Calculated properties

compound & space group & method & absorption of a small sphere in water (400 to 700 nm) [μm²/μm³] & absorption of a small sphere in water (700 to 1350 nm) [μm²/μm³] \\
\hline
Zr5Ga3O & P63/mcm & r2SCAN & 14 & 5.3 \\
LaOS$_{2}$Te & P4/nmm, No. 129 & r2SCAN & 44 & 1.2 \\
CoInY$_{2}$ & P4/mmm, No. 123 & r2SCAN & 12 & 6.5 \\
Au$_{4}$BiSb$_{3}$ & Pm-3m, No. 221 & r2SCAN & 7.2 & 1.8 \\
BaPd$_{4}$Zn$_{8}$ & I4/mmm, No. 139 & r2SCAN & 23 & 4.1 \\
AlNi$_{2}$Y & R-3m, No. 166 & r2SCAN & 23 & 5.7 \\
CuLaPd$_{4}$ & P-6m2, No. 187 & r2SCAN & 16 & 4.1 \\
GeInTe$_{3}$ & P2$_{1}$/m, No. 11 & r2SCAN+rVV10 & 11 & 4.5 \\
GeSi$_{2}$V$_{5}$ & I4/mcm, No. 140 & r2SCAN & 15 & 5.1 \\
ScSi$_{3}$ & Cmcm, No. 63 & r2SCAN & 12 & 4.4 \\
Al$_{6}$Cu$_{6}$Li & Immm, No. 71 & r2SCAN & 12 & 3.2 \\
Mo$_{4}$NbW & Cmmm, No. 65 & r2SCAN & 9.6 & 4.1 \\